First-principles data

Within SevenNet-0 (machine-learned potential), CuSnO3 (R-3, #148) is found to have a lowest zone-center optical phonon frequency (negative if imaginary) of 76.15 1/cm.
Ag4SeF2 (I4/mmm) (on the lattice of Ag4SF2) was studied in r²SCAN+rVV10, where its calculated band-gap energy equals 1.12 eV.
Ta2TiMoSi4 (Pmm2, #25) was studied in r²SCAN+SOC, where its mean atomic volume equals 15.3 Å³ per atom.
MgTi2C (R-3m, #166) was studied in vdW-DF-cx (remark: doubtful: it includes the strain energy of another functional's geometry), where its heat of formation equals -0.55 eV per atom.
ZnGe2O5 (C2/c, #15) was studied in GAM, where its calculated minimum direct energy gap equals 2.266 eV.
In4Al2SbAs5 (P3m1, #156) was studied in HSEsol (remark: doubtful: the run may have ended in a false, metastable or unconverged electronic or spin state), where its calculated band-gap energy equals 0.18 eV.
hexagonal Ni3N (-3% uniaxial deformation along [11-20]) was studied in MS-B86bl, where its mean density of states in a window of roughly ±0.2 eV centred on E_F equals 0.576 states/eV per atom.
Within DFT (r2SCAN), TiMnO3 (R3c) (-0.8% biaxial strain in the (0001) plane) is found to have a strain component in the direction normal to (0001) of 0.771 %.